Within rev-vdW-DF2, RhCl(CO)2 adsorbed on Rh(211) precovered with 7.5 O per nm² (1.07 nm² cell) (remark: the layer rearranges into a higher form than its reference, and a lower one may exist) is found to have a shortest bond from adsorbate Rh to surface Rh of 2.59 Å, a shortest bond from adsorbate C to surface Rh of 1.96 Å, a shortest bond from adsorbate Cl to surface Rh of 2.41 Å, a Rh-C bond length within the adsorbate of 2.02 Å, a C-O bond length within the adsorbate of 1.17 Å and a Rh-Cl bond length within the adsorbate of 2.48 Å.